Calculated properties

| Crystal | System | Method | Remark | e33 piezoelectric coefficient [C/m²] | e31 piezoelectric coefficient [C/m²] | e32 piezoelectric coefficient [C/m²] | e15 piezoelectric coefficient [C/m²] | e24 piezoelectric coefficient [C/m²] |
|---|---|---|---|---|---|---|---|---|
| polar orthorhombic (Pca21) ZrO2 with Sc on 12.5% of the cation sites and Nb on 12.5% of the cation sites | stress-free, one quasi-random Zr24Sc4Nb4O64 cell, single domain, axis 1 the long one and 3 along the polarization as counted from fluorite | HSE06 | not checked against measurements | -1.64 | -2.96 | -2.17 | -0.52 | 0.65 |
| polar orthorhombic (Pca21) Hf0.5Zr0.5O2 | (111) film at -1% biaxial strain, one quasi-random Hf16Zr16O64 cell, single domain, axis 1 the long one and 3 along the polarization as counted from fluorite | r2SCAN+rVV10 | not checked against measurements | -1.68 | -1.38 | -1.67 | -0.19 | 0.70 |